## Al(111) (clean surface), ordered monolayer of the carboxylic acid C7HF5O2 (R-COOH → RCOO* + ½ H2, R = pentafluorophenyl), grafting density 2.9 molecules/nm², 1 per simulation cell
rev-vdW-DF2 results
remark: this kind of calculation missed its lab check
monolayer thickness (top atom of the uncoated surface to top atom of the molecules, excluding H): 8.1 Å

## amorphous Ga-Zn oxide (Ga:Zn = 1:2), Zn atom (bonded to 4 O; 3.98 Å from the defect) at an O vacancy holding two H (charge 0; as two H on metals; the missing O was bonded to 1 Ga and 3 Zn; nearest metals Ga at 1.7 Å, Zn at 2.2 Å, Zn at 2.4 Å, Zn at 2.5 Å and Zn at 3.3 Å)
r2SCAN results
remark: not checked against measurements; a learned potential made the glass; includes a lasting rearrangement of the glass; with the core hole its sign may differ
Zn 1s binding energy shift in the initial-state approximation, relative to the Zn mean in the pristine film: 0.26 eV
initial-state Zn 1s core-level binding energy shift relative to the same atom in the defect-free structure: 0.13 eV